Compound, Space group, System, Theory, Mean transverse strain [%]
alpha-quartz germania, "P3_121, no. 152", [1-100] axis strained uniaxially by +1.6%, DFT (r2SCAN), -0.391
Ca2YS3, "P-3m1, no. 164", [0001] axis strained uniaxially by +1.5%, DFT (r2SCAN), -0.395